Compound	Space group	System	Functional	Density of states within about 0.4 eV of the Fermi level [states/eV per atom]
monoclinic ordered Ta0.875Nb0.125C	P2/m, #10	Si_C defect (site 4 of 4), site fraction 1/16	AM05	0.315